Relaxed structures from a DFT study of P on O's site in SnO2 (P42/mnm)

They can include metastable forms and reference structures, such as a clean host or a free molecule. Learned potentials proposed many of the starting structures, and made any amorphous part.

A periodic cell (O79PSn40, charge +3), relaxed in HSE06:
120
Lattice="9.5191 -4.7596 -6.4013 -4.7596 -9.5191 6.4013 -9.5191 4.7596 -6.4013" pbc="T T T"
O 1.111 -0.901 -11.36
O -1.4 -1.478 -9.673
O -3.338 1.494 -9.587
O 1.46 -3.316 -9.536
O 0.917 -0.894 -8.093
O -3.87 -5.755 -7.972
O -0.902 -3.864 -8
O 3.875 -3.803 -8.018
Sn -2.323 -2.396 -8.022
Sn 2.399 -2.329 -7.976
O -3.775 -0.94 -8.038
O -5.602 0.894 -7.972
Sn 8.276 -4.359 -6.782
Sn -0.006 -0.017 -6.458
O -1.502 -6.226 -6.413
O 3.301 -6.189 -6.398
Sn 0.047 -4.76 -6.407
Sn -4.761 -4.738 -6.405
Sn 4.695 -4.745 -6.39
O -3.298 -3.317 -6.429
O 1.487 -3.291 -6.409
O 6.253 -3.336 -6.383
O -6.172 -1.489 -6.398
O -1.441 -1.495 -6.423
Sn -4.666 -0.107 -6.401
O -7.9 1.388 -6.363
O -3.341 1.456 -6.395
O -3.126 -8.392 -6.346
O -5.774 -8.558 -4.809
O 3.851 -8.578 -4.778
O -0.889 -8.509 -4.822
Sn 7.121 -7.197 -4.816
Sn 2.428 -7.105 -4.769
Sn -2.33 -7.04 -4.751
O -3.898 -5.766 -4.838
O 0.921 -5.708 -4.798
O 5.705 -5.676 -4.83
O -5.697 -3.862 -4.804
O -0.93 -3.92 -4.823
O 3.836 -3.802 -4.777
Sn -7.124 -2.389 -4.794
Sn -2.363 -2.449 -4.82
Sn 2.37 -2.326 -4.815
O -3.786 -0.96 -4.778
O -8.532 -0.888 -4.797
O 0.91 -0.907 -4.849
O -5.54 0.891 -4.794
Sn -7.211 -7.027 -4.736
Sn -7.05 2.127 -4.678
O -3.304 -8.074 -3.266
O -10.945 -1.379 -3.272
O -1.461 -10.986 -3.232
Sn 4.778 -9.523 -3.201
Sn -4.83 -9.445 -3.236
Sn -0.052 -9.447 -3.218
O 6.256 -8.094 -3.196
O 1.462 -8.048 -3.196
O -6.278 -6.181 -3.158
O 3.331 -6.196 -3.177
Sn -4.802 -4.787 -3.198
Sn -0.003 -4.786 -3.202
Sn 4.81 -4.777 -3.22
Sn -9.555 -4.734 -3.171
O -3.332 -3.412 -3.236
O -8.056 -3.302 -3.189
O 1.407 -3.298 -3.245
O -1.508 -1.608 -3.203
O -6.181 -1.44 -3.209
Sn -9.5 0.006 -3.207
Sn -4.67 -0.047 -3.163
O -3.241 1.456 -3.154
O -1.475 -6.194 -3.148
Sn 2.396 -2.614 -1.679
Sn -11.795 -2.274 -1.693
Sn 2.256 -11.663 -1.628
O 0.813 -10.354 -1.596
O -5.709 -8.574 -1.627
O -0.976 -8.566 -1.621
O 3.829 -8.627 -1.614
Sn -7.18 -7.145 -1.571
Sn -2.442 -7.14 -1.59
Sn 2.397 -7.143 -1.595
O -8.675 -5.702 -1.564
O -3.898 -5.719 -1.597
O 0.982 -5.646 -1.603
O -0.866 -3.853 -1.578
O -10.414 -3.793 -1.55
O -5.673 -3.813 -1.6
Sn -2.432 -2.526 -1.64
Sn -7.099 -2.347 -1.621
O -8.602 -0.947 -1.6
O -3.775 -0.912 -1.548
O 1.126 -0.992 -1.133
O -1.455 -10.93 0.003
O 3.228 -10.919 0.013
Sn -0.068 -9.413 0.021
O -3.307 -8.075 -0.012
O 1.442 -8.034 0.002
O -6.307 -6.157 0
O -1.456 -6.23 -0.009
Sn -4.808 -4.767 0.003
Sn 0.012 -4.807 0.005
Sn -9.35 -4.634 0.019
O -3.306 -3.375 -0.001
O -7.964 -3.247 0.01
O -1.516 -1.527 -0.039
O -11.136 -5.893 0.139
P -12.546 -5.157 0.123
O -5.716 -8.564 1.462
O 0.84 -10.413 1.607
O -0.944 -8.567 1.637
Sn -7.153 -7.148 1.587
Sn -2.408 -7.121 1.576
O -8.639 -5.683 1.614
O -3.876 -5.692 1.593
O -0.848 -3.799 1.57
Sn -4.849 -9.453 3.124
O -3.202 -8.007 3.218
O -6.208 -6.223 3.199
O -1.522 -10.972 3.273

A periodic cell (O79PSn40, charge +5), relaxed in HSE06:
120
Lattice="9.5191 -4.7596 -6.4013 -4.7596 -9.5191 6.4013 -9.5191 4.7596 -6.4013" pbc="T T T"
O 1.007 -0.904 -11.497
O -1.407 -1.486 -9.667
O 1.428 -3.308 -9.556
O -3.303 1.487 -9.614
O 0.895 -0.889 -8.053
O -3.879 -5.761 -7.978
O -0.906 -3.871 -8.001
O 3.867 -3.798 -8.018
Sn -2.318 -2.397 -7.983
Sn 2.373 -2.327 -7.988
O -3.76 -0.943 -8.036
O -5.581 0.892 -7.979
O -3.135 -8.361 -6.401
O -1.504 -6.224 -6.401
O 3.295 -6.198 -6.401
Sn 7.932 -4.909 -6.402
Sn 0.04 -4.764 -6.401
Sn -4.75 -4.742 -6.401
Sn 4.647 -4.739 -6.401
O 6.375 -3.459 -6.401
O -3.276 -3.307 -6.401
O 1.477 -3.284 -6.401
O -6.174 -1.486 -6.401
O -1.415 -1.469 -6.401
Sn -4.665 -0.11 -6.401
O -7.948 1.423 -6.401
O -3.315 1.431 -6.401
O 5.764 -5.674 -4.857
O -5.75 -8.566 -4.801
O -0.908 -8.541 -4.817
O 3.907 -8.549 -4.8
Sn 2.422 -7.12 -4.774
Sn -7.156 -7.006 -4.754
O -3.879 -5.761 -4.824
O 0.913 -5.714 -4.801
O -5.677 -3.863 -4.798
O -0.906 -3.871 -4.802
O 3.867 -3.798 -4.785
Sn -7.115 -2.392 -4.8
Sn -2.318 -2.397 -4.82
Sn 2.373 -2.327 -4.814
O -8.548 -0.89 -4.794
O -3.76 -0.943 -4.766
O -5.582 0.892 -4.824
Sn 7.068 -7.296 -4.715
Sn -2.322 -7.056 -4.743
O 0.895 -0.889 -4.749
Sn -7.094 2.146 -4.711
O -1.515 -10.975 -3.261
O -3.307 -8.082 -3.252
O -3.282 -3.368 -3.272
O -10.991 -1.427 -3.259
Sn -0.023 -9.501 -3.214
Sn 4.744 -9.544 -3.197
Sn -4.834 -9.435 -3.192
O 1.478 -8.072 -3.203
O -6.25 -6.183 -3.15
O 3.344 -6.198 -3.192
Sn -4.775 -4.784 -3.204
Sn 0.009 -4.786 -3.204
Sn 4.829 -4.776 -3.22
Sn -9.542 -4.741 -3.187
O -8.041 -3.313 -3.198
O 1.429 -3.309 -3.247
O -6.175 -1.438 -3.209
Sn -9.51 -0.026 -3.197
Sn -4.69 -0.016 -3.181
O -3.304 1.487 -3.188
O 6.237 -8.127 -3.129
O -1.472 -6.187 -3.142
O -1.407 -1.486 -3.136
Sn 2.425 -2.613 -1.69
Sn -2.451 -2.536 -1.686
Sn -11.841 -2.297 -1.659
Sn 2.363 -11.766 -1.647
O 0.85 -10.44 -1.593
O -5.709 -8.573 -1.588
O -0.957 -8.596 -1.626
O 3.842 -8.623 -1.604
Sn -2.414 -7.156 -1.587
Sn 2.404 -7.152 -1.601
Sn -7.187 -7.14 -1.579
O -8.686 -5.702 -1.568
O -3.84 -5.68 -1.597
O 0.971 -5.649 -1.607
O -10.427 -3.782 -1.585
O -5.612 -3.79 -1.601
O -0.853 -3.786 -1.562
Sn -7.098 -2.36 -1.627
O -8.606 -0.954 -1.6
O -3.755 -0.915 -1.544
O 1.006 -0.904 -1.305
O -1.478 -10.932 0
O 3.247 -10.938 0
Sn -4.766 -9.512 0
Sn -0.035 -9.453 0
O -3.322 -8.071 0
O 1.446 -8.036 0
O -6.283 -6.183 0
O -1.46 -6.241 0
O -11.246 -5.888 0
P -12.648 -5.125 0
Sn -4.794 -4.785 0
Sn 0.01 -4.827 0
Sn -9.393 -4.617 0
O -7.958 -3.27 0
O -3.235 -3.317 0
O 0.849 -10.441 1.594
O -5.709 -8.573 1.587
O -0.957 -8.596 1.626
Sn -2.414 -7.156 1.587
Sn -7.187 -7.14 1.579
O -8.686 -5.702 1.568
O -3.84 -5.68 1.598
O -0.853 -3.787 1.562
Sn -4.834 -9.435 3.192
O -6.25 -6.183 3.15
O -1.516 -10.974 3.261
O -3.307 -8.082 3.253
O -5.75 -8.566 4.8

A periodic cell (O79PSn40, charge +6, net moment 1 μB), relaxed in HSE06:
120
Lattice="9.5191 -4.7596 -6.4013 -4.7596 -9.5191 6.4013 -9.5191 4.7596 -6.4013" pbc="T T T"
O 0.953 -0.91 -11.496
O -1.41 -1.514 -9.68
O 1.422 -3.31 -9.556
O -3.322 1.506 -9.623
O 0.881 -0.886 -8.053
O -3.89 -5.765 -7.977
O -0.906 -3.877 -8.001
O 3.857 -3.822 -8.04
Sn -2.31 -2.396 -7.974
Sn 2.355 -2.317 -7.993
O -3.745 -0.932 -8.042
O -5.59 0.887 -7.979
O -3.166 -8.361 -6.401
O -1.512 -6.226 -6.401
O 3.324 -6.227 -6.401
Sn 0.037 -4.77 -6.401
Sn 7.699 -4.806 -6.402
Sn -4.746 -4.741 -6.401
Sn 4.583 -4.71 -6.401
O -3.28 -3.299 -6.401
O 1.492 -3.298 -6.401
O 6.267 -3.345 -6.401
O -6.162 -1.499 -6.401
O -1.411 -1.468 -6.401
Sn -4.672 -0.11 -6.401
O -7.959 1.413 -6.401
O -3.326 1.429 -6.401
O 5.926 -5.616 -4.957
O -5.82 -8.592 -4.817
O -0.919 -8.54 -4.821
O 3.92 -8.549 -4.804
Sn 2.419 -7.134 -4.775
O -3.89 -5.765 -4.826
O 0.926 -5.718 -4.808
O -5.692 -3.88 -4.8
O -0.906 -3.877 -4.802
O 3.857 -3.822 -4.763
Sn -7.107 -2.398 -4.798
Sn -2.31 -2.396 -4.829
Sn 2.355 -2.317 -4.81
O -8.53 -0.895 -4.784
O -3.745 -0.932 -4.76
O 0.881 -0.886 -4.75
O -5.59 0.887 -4.824
Sn 7.066 -7.374 -4.679
Sn -2.335 -7.06 -4.747
Sn -7.178 -6.954 -4.746
Sn -7.104 2.146 -4.715
O -1.526 -10.974 -3.263
O -3.336 -8.078 -3.261
O -3.311 -3.367 -3.302
O -10.995 -1.432 -3.254
Sn 4.733 -9.554 -3.193
Sn -4.844 -9.451 -3.208
Sn -0.04 -9.491 -3.221
O 1.478 -8.068 -3.205
O 3.393 -6.219 -3.212
Sn -4.786 -4.794 -3.208
Sn 0.019 -4.802 -3.213
Sn 4.842 -4.766 -3.211
Sn -9.559 -4.731 -3.18
O -8.041 -3.308 -3.196
O 1.422 -3.31 -3.247
O -6.126 -1.459 -3.189
Sn -9.5 -0.043 -3.189
Sn -4.678 -0.006 -3.19
O -3.322 1.506 -3.18
O 6.208 -8.126 -3.099
O -6.252 -6.189 -3.14
O -1.476 -6.191 -3.148
O -1.41 -1.514 -3.123
Sn 2.341 -11.714 -1.656
Sn -2.453 -2.614 -1.722
Sn 2.415 -2.614 -1.686
Sn -11.854 -2.3 -1.654
O 0.835 -10.406 -1.599
O -5.73 -8.587 -1.603
O -0.981 -8.596 -1.631
O 3.827 -8.64 -1.602
Sn -2.425 -7.155 -1.591
Sn 2.412 -7.157 -1.604
Sn -7.201 -7.147 -1.576
O -8.696 -5.702 -1.567
O -3.829 -5.66 -1.598
O 0.989 -5.654 -1.617
O -10.438 -3.78 -1.581
O -5.6 -3.79 -1.598
O -0.846 -3.81 -1.561
Sn -7.1 -2.375 -1.626
O -8.593 -0.958 -1.593
O -3.593 -0.857 -1.445
O 0.953 -0.91 -1.306
O -1.471 -10.948 0
O 3.246 -10.939 0
Sn -4.778 -9.498 0
Sn -0.055 -9.431 0
O -3.344 -8.055 0
O 1.436 -8.023 0
O -1.457 -6.25 0
O -6.283 -6.198 0
O -11.294 -5.886 0
P -12.705 -5.126 0
Sn 0.027 -4.857 0
Sn -4.805 -4.799 0
Sn -9.408 -4.62 0
O -7.958 -3.281 0
O -3.21 -3.308 0
O 0.835 -10.406 1.599
O -5.73 -8.587 1.603
O -0.981 -8.596 1.631
Sn -2.425 -7.155 1.591
Sn -7.201 -7.147 1.576
O -8.695 -5.702 1.567
O -3.829 -5.66 1.598
O -0.846 -3.81 1.561
O -6.252 -6.189 3.14
Sn -4.844 -9.451 3.208
O -1.527 -10.974 3.263
O -3.336 -8.078 3.262
O -5.82 -8.591 4.816

A periodic cell (O79PSn40, charge +7), relaxed in HSE06:
120
Lattice="9.5191 -4.7596 -6.4013 -4.7596 -9.5191 6.4013 -9.5191 4.7596 -6.4013" pbc="T T T"
O 0.957 -0.918 -11.236
O 1.503 -3.31 -9.6
O -1.442 -1.424 -9.612
Sn 0.02 -0.009 -9.618
O -3.265 1.375 -9.605
O -0.883 -3.763 -7.977
O 3.906 -3.787 -7.988
Sn 2.42 -2.372 -8.023
Sn -2.304 -2.317 -7.977
O -3.832 -1.001 -7.975
O 0.951 -0.941 -8.008
O -5.647 0.812 -8.028
O -3.351 -7.965 -6.54
O -3.328 -3.412 -6.464
O 3.236 -6.208 -6.4
O -1.539 -6.082 -6.371
Sn 4.729 -4.832 -6.402
Sn 0.036 -4.663 -6.388
O 6.223 -3.383 -6.37
O 1.547 -3.296 -6.394
O -6.236 -1.53 -6.409
Sn -4.797 -0.092 -6.395
Sn 0.088 -0.075 -6.404
O -3.304 1.329 -6.429
O -7.977 1.449 -6.412
Sn -9.465 4.712 -6.431
Sn -4.959 -4.657 -6.261
O -1.483 -1.415 -6.29
O -5.63 -8.611 -4.871
O -0.971 -8.553 -4.86
Sn 2.604 -2.409 -4.872
Sn -7.127 -7.204 -4.788
Sn -2.476 -7.127 -4.815
Sn 2.307 -7.102 -4.813
Sn 7.217 -7.093 -4.835
O 5.689 -5.758 -4.826
O -3.949 -5.681 -4.83
O 0.879 -5.639 -4.795
O 3.879 -3.928 -4.771
Sn -2.564 -2.476 -4.824
Sn -7.229 -2.333 -4.775
O -3.916 -0.976 -4.777
O 0.998 -0.987 -4.805
O -8.696 -0.926 -4.807
O -5.632 0.939 -4.81
Sn -7.115 2.379 -4.785
O -5.778 -3.793 -4.705
O -0.842 -3.657 -4.71
Sn 4.766 -9.222 -3.356
O -1.445 -10.95 -3.209
Sn -0.111 -9.414 -3.203
O -3.334 -8.062 -3.214
O 6.326 -8.063 -3.18
O 1.403 -8.015 -3.196
O -6.244 -6.274 -3.2
O 3.351 -6.327 -3.198
O -1.575 -6.202 -3.211
Sn -0.081 -4.887 -3.197
Sn 4.832 -4.865 -3.201
Sn -9.413 -4.842 -3.219
Sn -4.847 -4.808 -3.158
O -3.366 -3.41 -3.196
O -8.103 -3.299 -3.186
O 1.431 -3.216 -3.203
Sn 0.135 -1.692 -3.184
O -6.314 -1.413 -3.186
O -1.743 -1.417 -3.204
Sn -4.832 -0.015 -3.195
Sn -9.497 0.059 -3.187
O -3.29 1.533 -3.184
O -11.09 -1.387 -3.134
O -0.832 -3.641 -1.704
O 0.904 -10.312 -1.627
O 3.89 -8.745 -1.638
O -0.978 -8.537 -1.573
Sn -7.119 -7.223 -1.607
Sn -2.461 -7.147 -1.592
Sn 2.327 -7.122 -1.608
O -8.562 -5.752 -1.573
O -3.92 -5.733 -1.578
O 0.899 -5.645 -1.607
O -10.405 -3.978 -1.626
O -5.733 -3.855 -1.574
Sn -2.572 -2.458 -1.573
Sn -7.182 -2.374 -1.597
O -3.917 -0.955 -1.618
O 1.032 -0.988 -1.582
O -8.701 -0.949 -1.584
Sn 2.121 -11.845 -1.498
O -5.636 -8.64 -1.545
Sn -11.58 -2.457 -1.521
Sn 2.616 -2.416 -1.526
O -1.493 -6.115 -0.062
O -1.471 -1.419 -0.108
O 3.303 -11.021 -0.049
O -1.399 -10.94 -0.039
Sn -0.034 -9.433 0.019
O 1.469 -8.066 -0.006
Sn -9.45 -4.779 0.022
Sn -4.824 -4.809 -0.018
Sn 0.018 -4.674 -0.02
O -8.117 -3.268 -0.001
O -3.332 -8.043 0.097
O -6.254 -6.315 0.067
O -10.874 -6.233 0.054
O -3.319 -3.36 0.053
O 0.933 -10.471 1.545
Sn -7.374 -7.181 1.51
O -5.817 -3.871 1.53
Sn -2.297 -7.014 1.552
O -3.87 -5.648 1.638
O -0.893 -3.795 1.592
O -0.959 -8.563 1.67
O -8.557 -5.601 1.677
O -5.578 -8.378 1.976
O -1.387 -11.031 3.197
P -5.069 -7.821 3.315
O -3.538 -7.785 3.341
O -5.758 -6.398 3.434
O -5.624 -8.512 4.576

A periodic cell (O79PSn40, charge +6, net moment 1 μB), relaxed in HSE06:
120
Lattice="9.5191 -4.7596 -6.4013 -4.7596 -9.5191 6.4013 -9.5191 4.7596 -6.4013" pbc="T T T"
O 0.951 -0.918 -11.229
O 1.502 -3.307 -9.6
O -1.429 -1.415 -9.61
O -3.269 1.387 -9.601
O -0.87 -3.771 -7.977
O 3.889 -3.795 -7.988
Sn 2.41 -2.367 -8.02
Sn -2.291 -2.313 -7.978
O -3.822 -0.986 -7.972
O 0.942 -0.936 -7.996
O -5.633 0.836 -8.024
O -3.361 -7.986 -6.52
O -3.301 -3.391 -6.467
O 3.255 -6.226 -6.394
O -1.519 -6.085 -6.35
Sn 4.726 -4.832 -6.401
Sn 0.047 -4.673 -6.385
O 6.207 -3.384 -6.373
O 1.552 -3.299 -6.39
O -6.242 -1.503 -6.407
Sn -4.793 -0.08 -6.395
Sn 0.079 -0.065 -6.386
O -3.31 1.355 -6.419
O -7.973 1.453 -6.411
Sn -4.892 -4.721 -6.334
O -1.476 -1.411 -6.289
O -5.642 -8.612 -4.869
O -0.98 -8.548 -4.851
Sn 2.608 -2.401 -4.87
O 3.765 -8.643 -4.796
Sn -7.136 -7.195 -4.792
Sn -2.472 -7.13 -4.81
Sn 2.346 -7.13 -4.798
Sn 7.219 -7.088 -4.832
O -3.934 -5.699 -4.817
O 0.898 -5.655 -4.802
O 5.696 -5.744 -4.827
O 3.887 -3.914 -4.773
O -5.747 -3.826 -4.768
Sn -2.566 -2.468 -4.825
Sn -7.199 -2.355 -4.787
O -3.918 -0.968 -4.779
O 0.994 -1.011 -4.795
O -8.672 -0.929 -4.806
O -5.642 0.946 -4.81
Sn -7.117 2.387 -4.784
O -0.817 -3.641 -4.688
Sn 4.848 -9.304 -3.268
O -1.451 -10.944 -3.205
Sn -4.745 -9.515 -3.208
Sn -0.111 -9.409 -3.201
O -3.332 -8.063 -3.206
O 1.385 -7.998 -3.199
O 6.338 -8.022 -3.188
O -6.253 -6.265 -3.199
O 3.331 -6.281 -3.197
O -1.566 -6.204 -3.205
Sn -0.054 -4.913 -3.2
Sn 4.833 -4.859 -3.2
Sn -9.439 -4.809 -3.21
Sn -4.852 -4.803 -3.173
O -3.368 -3.407 -3.199
O -8.082 -3.306 -3.192
O 1.462 -3.241 -3.201
Sn 0.121 -1.757 -3.188
O -11.069 -1.391 -3.161
O -6.294 -1.434 -3.191
O -1.75 -1.413 -3.204
Sn -9.488 0.049 -3.192
Sn -4.836 -0.012 -3.198
O -3.32 1.518 -3.194
O -0.813 -3.629 -1.723
O 0.902 -10.319 -1.632
O 3.818 -8.7 -1.637
O -0.982 -8.538 -1.571
Sn -7.13 -7.204 -1.602
Sn -2.465 -7.139 -1.591
Sn 2.346 -7.136 -1.606
O -8.585 -5.728 -1.572
O -3.923 -5.723 -1.576
O 0.91 -5.651 -1.6
O -10.433 -3.899 -1.626
O -5.725 -3.852 -1.572
Sn -2.573 -2.458 -1.576
Sn -7.175 -2.377 -1.595
O -3.917 -0.953 -1.618
O 1.013 -1.011 -1.592
O -8.675 -0.944 -1.585
Sn 2.113 -11.864 -1.512
O -5.643 -8.626 -1.537
Sn -11.673 -2.384 -1.528
Sn 2.615 -2.406 -1.526
O 3.289 -11.048 -0.064
O -1.48 -6.113 -0.072
O -1.474 -1.419 -0.109
O -1.398 -10.939 -0.041
Sn -0.027 -9.435 0.017
O 1.447 -8.049 -0.002
Sn -4.823 -4.795 0.004
Sn -9.481 -4.741 0.011
Sn 0.035 -4.681 -0.018
O -8.09 -3.282 0.008
Sn 0.052 -0.054 -0.03
O -3.324 -8.051 0.089
O -6.26 -6.295 0.068
O -10.891 -6.209 0.052
O -3.31 -3.356 0.051
Sn -7.375 -7.149 1.523
Sn -2.292 -7.018 1.54
O 0.922 -10.463 1.557
O -3.848 -5.669 1.62
O -0.882 -3.792 1.585
O -0.964 -8.566 1.661
O -8.581 -5.588 1.666
O -5.599 -8.453 1.929
O -1.392 -11.013 3.201
P -5.101 -7.876 3.267
O -3.572 -7.81 3.293
O -5.859 -6.473 3.326
O -5.635 -8.535 4.554

A periodic cell (O79PSn40, charge +7), relaxed in HSE06:
120
Lattice="9.5191 -4.7596 -6.4013 -4.7596 -9.5191 6.4013 -9.5191 4.7596 -6.4013" pbc="T T T"
O 0.911 -0.91 -11.503
O -1.398 -1.54 -9.682
O 1.43 -3.319 -9.551
O -3.327 1.508 -9.634
O 3.867 -3.851 -8.058
O 0.876 -0.88 -8.051
O -3.894 -5.765 -7.976
O -0.9 -3.883 -8.002
Sn -2.298 -2.391 -7.971
Sn 2.343 -2.305 -7.996
O -3.738 -0.916 -8.049
O -5.607 0.904 -7.955
O -3.184 -8.356 -6.402
O 3.373 -6.256 -6.402
O -1.512 -6.227 -6.403
Sn 0.039 -4.776 -6.402
Sn -4.736 -4.738 -6.402
Sn 4.552 -4.697 -6.403
Sn 7.537 -4.686 -6.403
O -3.282 -3.285 -6.402
O 1.516 -3.313 -6.402
O 6.163 -3.241 -6.402
O -6.15 -1.51 -6.403
O -1.408 -1.462 -6.403
Sn -4.672 -0.115 -6.402
O -7.978 1.412 -6.402
O -3.329 1.427 -6.402
O 6.134 -5.61 -5.083
O -5.846 -8.604 -4.849
O -0.924 -8.54 -4.828
O 3.935 -8.549 -4.806
Sn -2.34 -7.06 -4.751
Sn 2.428 -7.145 -4.776
O -3.894 -5.766 -4.828
O 0.946 -5.721 -4.818
O -5.703 -3.898 -4.803
O -0.9 -3.883 -4.803
Sn -7.101 -2.408 -4.799
Sn -2.298 -2.391 -4.834
Sn 2.343 -2.305 -4.809
O -8.512 -0.902 -4.778
O -3.738 -0.916 -4.756
O 0.876 -0.88 -4.753
O -5.608 0.903 -4.85
Sn 7.077 -7.443 -4.656
Sn -7.19 -6.907 -4.737
O 3.867 -3.851 -4.747
Sn -7.13 2.159 -4.722
O -1.531 -10.979 -3.267
O -3.352 -8.079 -3.271
O -3.331 -3.361 -3.328
O 1.43 -3.319 -3.254
O -10.993 -1.437 -3.252
Sn 4.731 -9.56 -3.191
Sn -4.854 -9.459 -3.218
Sn -0.051 -9.48 -3.229
O 1.483 -8.065 -3.209
O -1.474 -6.196 -3.152
O 3.427 -6.227 -3.221
Sn -4.788 -4.801 -3.213
Sn 0.034 -4.82 -3.223
Sn -9.571 -4.72 -3.175
Sn 4.811 -4.725 -3.163
O -8.036 -3.305 -3.194
O -6.092 -1.468 -3.183
Sn -9.485 -0.06 -3.181
Sn -4.708 0.034 -3.241
O -3.327 1.509 -3.171
O 6.188 -8.121 -3.075
O -6.25 -6.195 -3.132
O -1.398 -1.54 -3.123
Sn 2.329 -11.667 -1.666
Sn -2.442 -2.684 -1.748
Sn 2.389 -2.601 -1.681
Sn -11.859 -2.301 -1.653
O 0.827 -10.377 -1.608
O 3.816 -8.658 -1.601
O -5.743 -8.594 -1.615
O -0.998 -8.6 -1.635
Sn -2.43 -7.156 -1.596
Sn 2.418 -7.167 -1.604
Sn -7.205 -7.149 -1.574
O -8.698 -5.702 -1.569
O 1.007 -5.662 -1.625
O -3.816 -5.649 -1.604
O -10.443 -3.78 -1.576
O -5.584 -3.789 -1.598
O -0.822 -3.827 -1.565
Sn -7.091 -2.385 -1.628
O -8.573 -0.962 -1.585
O -3.385 -0.851 -1.321
O 0.911 -0.91 -1.302
O -1.458 -10.965 -0.001
O 3.245 -10.943 -0.001
Sn -4.783 -9.486 -0.001
Sn -0.068 -9.418 -0.001
O -3.358 -8.041 -0.001
O 1.429 -8.018 -0.001
O -1.453 -6.26 -0.001
O -6.278 -6.206 -0.001
O -11.328 -5.881 -0.001
P -12.738 -5.118 -0.001
Sn 0.043 -4.887 -0.001
Sn -4.802 -4.808 -0.001
Sn -9.408 -4.62 -0.001
O -7.946 -3.285 -0.001
O -3.167 -3.338 -0.001
O 0.827 -10.377 1.606
O -5.743 -8.594 1.612
O -0.998 -8.599 1.633
Sn -2.43 -7.156 1.594
Sn -7.205 -7.149 1.571
O -8.698 -5.702 1.567
O -3.816 -5.648 1.602
O -0.822 -3.827 1.562
O -6.25 -6.195 3.13
Sn -4.854 -9.459 3.216
O -1.531 -10.979 3.265
O -3.353 -8.079 3.269
O -5.846 -8.604 4.846

A periodic cell (O79PSn40, charge +4, net moment 1 μB), relaxed in HSE06:
120
Lattice="9.5191 -4.7596 -6.4013 -4.7596 -9.5191 6.4013 -9.5191 4.7596 -6.4013" pbc="T T T"
O 1.091 -0.901 -11.408
O -1.395 -1.478 -9.671
O -3.327 1.495 -9.597
O 1.453 -3.326 -9.54
O 0.915 -0.895 -8.088
O -3.868 -5.757 -7.974
O -0.907 -3.871 -8.002
O 3.888 -3.797 -8.013
Sn -2.318 -2.396 -8.017
Sn 2.394 -2.335 -7.982
O -3.764 -0.94 -8.036
O -5.588 0.889 -7.973
Sn 8.28 -4.368 -6.763
Sn -0.004 -0.015 -6.459
O -3.132 -8.387 -6.372
O -1.507 -6.225 -6.408
O 3.299 -6.191 -6.401
Sn 0.042 -4.759 -6.406
Sn 4.705 -4.761 -6.396
Sn -4.748 -4.731 -6.406
O 6.319 -3.366 -6.421
O -3.287 -3.306 -6.419
O 1.484 -3.289 -6.408
O -6.169 -1.491 -6.397
O -1.427 -1.487 -6.416
Sn -4.659 -0.111 -6.4
O -7.913 1.396 -6.374
O -3.322 1.446 -6.394
O -5.77 -8.553 -4.814
O 3.852 -8.58 -4.779
O -0.905 -8.517 -4.833
Sn 7.121 -7.207 -4.806
Sn 2.426 -7.108 -4.771
O -3.893 -5.755 -4.833
O 0.915 -5.709 -4.801
O 5.716 -5.677 -4.833
O -5.692 -3.865 -4.807
O -0.92 -3.898 -4.813
O 3.865 -3.799 -4.79
Sn -7.125 -2.39 -4.797
Sn -2.341 -2.426 -4.813
Sn 2.388 -2.342 -4.818
O -8.542 -0.896 -4.797
O -3.765 -0.949 -4.769
O 0.914 -0.908 -4.827
O -5.541 0.894 -4.8
Sn -7.199 -7.016 -4.739
Sn -2.333 -7.04 -4.748
Sn -7.064 2.125 -4.686
O -3.309 -8.077 -3.269
O -10.974 -1.414 -3.263
O -1.479 -10.984 -3.243
Sn 4.778 -9.518 -3.2
Sn -4.828 -9.448 -3.237
Sn -0.068 -9.441 -3.225
O 6.255 -8.094 -3.188
O 1.457 -8.05 -3.198
O -6.269 -6.174 -3.161
O 3.332 -6.196 -3.181
Sn -4.789 -4.77 -3.2
Sn 0.001 -4.791 -3.202
Sn 4.821 -4.783 -3.223
Sn -9.548 -4.742 -3.175
O -3.301 -3.377 -3.235
O -8.055 -3.307 -3.193
O 1.419 -3.305 -3.25
O -1.454 -1.544 -3.173
O -6.182 -1.441 -3.211
Sn -9.512 -0.015 -3.205
Sn -4.676 -0.042 -3.164
O -1.477 -6.194 -3.148
O -3.232 1.456 -3.147
Sn 2.411 -2.625 -1.684
Sn -11.814 -2.293 -1.674
Sn 2.237 -11.632 -1.643
O 0.787 -10.347 -1.596
O -5.704 -8.575 -1.625
O -0.991 -8.563 -1.623
O 3.827 -8.632 -1.61
Sn -7.175 -7.143 -1.577
Sn -2.447 -7.136 -1.59
Sn 2.396 -7.143 -1.597
O -8.674 -5.704 -1.565
O -3.891 -5.707 -1.602
O 0.979 -5.648 -1.6
O -10.424 -3.799 -1.562
O -5.663 -3.808 -1.603
O -0.865 -3.849 -1.582
Sn -2.423 -2.521 -1.621
Sn -7.101 -2.35 -1.623
O -8.613 -0.955 -1.601
O -3.767 -0.917 -1.556
O 1.119 -0.967 -1.204
O 3.254 -10.953 -0.009
O -1.468 -10.925 0.001
Sn -0.087 -9.4 0.02
O -3.321 -8.077 -0.008
O 1.437 -8.035 0.001
O -6.296 -6.171 0.003
O -1.466 -6.24 -0.002
Sn -4.808 -4.768 0.004
Sn 0.003 -4.814 0.006
Sn -9.357 -4.634 0.012
O -3.304 -3.38 0.006
O -7.965 -3.253 0.007
O -1.513 -1.534 -0.025
O -11.155 -5.9 0.099
P -12.56 -5.157 0.08
O -5.708 -8.575 1.506
O 0.84 -10.415 1.59
O -0.97 -8.578 1.648
Sn -7.161 -7.143 1.586
Sn -2.427 -7.132 1.582
O -8.651 -5.686 1.61
O -3.882 -5.703 1.6
O -0.858 -3.818 1.578
Sn -4.825 -9.474 3.101
O -3.272 -8.047 3.241
O -6.208 -6.223 3.196
O -1.513 -10.981 3.264
